DFT results

## SnS$_{2}$ [I4$_{1}$/amd], Si-on-Sn substitution (SiSn), 1 in 8
AM05 results
remark: doubtful: it includes the strain energy of another functional's geometry
substitutional energy: -0.5 eV

## Pd$_{5}$Zn$_{6}$ [C2/m], Ni-on-Pd substitution (NiPd) (site 3 of 3), 1 in 15
DFT-r2SCAN results
substitutional energy: 0.9 eV

## Ba$_{4}$Ta$_{2}$O$_{9}$ [P6$_{3}$/m], H-on-O substitution (HO) (5-fold site), 1 in 18
MACE-MPA-0 (machine-learned potential) results
substitutional energy: 4.9 eV

## TiGa$_{6}$ [P6$_{3}$/mmc], Mg-on-Ti substitution (MgTi), 1 in 6
r2SCAN+D3(BJ)-ATM results
remark: doubtful: it includes the strain energy of another functional's geometry
substitutional energy: 2.0 eV

## FrLiHgSe$_{2}$ [I$\bar{4}$m2], Bi-on-Se substitution (BiSe), 1 in 10
DFT-PBEsol results
substitutional energy: 2.1 eV

## ordered Sc$_{0.125}$Ga$_{0.625}$Al$_{0.25}$N [Cm], Si-on-Ga substitution (SiGa) (site 5 of 5), 1 in 10
DFT-PBEsol results
substitutional energy: 0.4 eV

## thortveitite-type Sc$_{2}$Ge$_{2}$O$_{7}$, Re-on-Ge substitution (ReGe), 1 in 6
DFT-HSE06 results
remark: doubtful: two programs disagree under PBEsol
substitutional energy: 3.2 eV

## ordered TaW$_{2.5}$Mo$_{0.5}$N$_{4}$ [P1], C-on-N substitution (CN) (site 8 of 8), 1 in 16
SevenNet-0 (machine-learned potential) results
substitutional energy: 0.8 eV

## TlGeI3 [Pnma], Mg substituting for Tl, 1 in 8
r2SCAN+rVV10 results
substitutional energy: 0.7 eV

## CaLaFe2O6 [Pmn21], Y substituting for La, 1 in 4
DFT-r2SCAN results
substitutional energy: 0.1 eV

## FeIr$_{3}$ [P4/mmm], Sb-on-Ir substitution (SbIr) (site 2 of 2), 1 in 24
DFT-PBEsol results
substitutional energy: 0.8 eV

## β-AgGaO$_{2}$, Ge-on-Ga substitution (GeGa), 1 in 8
BEEF-vdW results
remark: doubtful: it includes the strain energy of another functional's geometry
substitutional energy: 0.5 eV

## AuCu$_{3}$In [C2/c], Ag-on-In substitution (AgIn), 1 in 6
DFT-r2SCAN results
substitutional energy: 0.4 eV

## Sr2Ga3Al5 [C222], Ni substituting for Al (site 2 of 4), 1 in 15
MACE-MPA-0 (machine-learned potential) results
substitutional energy: -0.5 eV

## A15 Nb3Sn [Pm-3n], La substituting for Nb, 1 in 24
PET-OMAD-S (machine-learned potential) results
substitutional energy: 1.5 eV

## In5N2PAs2 [Cm], Sb substituting for As, 1 in 6
r2SCAN+SOC results
remark: doubtful: it includes the strain energy of another functional's geometry
substitutional energy: 0.8 eV

## Fe$_{4}$Al$_{3}$Si [P4/mmm], Ge-on-Al substitution (GeAl) (14-fold site), 1 in 12
DFT-PBEsol results
substitutional energy: 0.3 eV

## Zr$_{4}$CuAs [P4/mcc], Li-on-Cu substitution (LiCu), 1 in 4
GAM results
remark: doubtful: it includes the strain energy of another functional's geometry
substitutional energy: 1.1 eV

## In3AlPAs3 [Pmm2], Ga substituting for Al, 1 in 4
PBEsol+D3(BJ) results
remark: doubtful: it includes the strain energy of another functional's geometry
substitutional energy: 0.3 eV

## ordered In$_{0.75}$Ga$_{0.25}$Te$_{0.25}$Se$_{0.75}$ [Cm], Br-on-Te substitution (BrTe) (next to 3 In), 1 in 6
DFT (LDA) results
remark: doubtful: it includes the strain energy of another functional's geometry
substitutional energy: -0.4 eV

## ZnHg$_{2}$CdS$_{4}$ [I$\bar{4}$2m, No. 121], B dopant on a Zn site, 1-in-4 replacement
DFT-PBEsol results
substitutional energy: 2.0 eV

## Cu$_{3}$VSe$_{4}$ [P$\bar{4}$3m], Ni-on-Cu substitution (Ni$_{\mathrm{Cu}}$), 1 in 12
DFT-r2SCAN results
substitutional energy: 0.3 eV

## CdI2-type SiS$_{2}$ [P$\bar{3}$m1], Zn-on-Si substitution (ZnSi), 1 in 9
PET-OMat-S+D3(BJ) (machine-learned potential) results
substitutional energy: 2.4 eV

## ZnGa$_{2}$SiAs$_{4}$ [I$\bar{4}$2m], Ge-on-Ga substitution (GeGa), 1 in 10
DFT-r2SCAN results
substitutional energy: 1.8 eV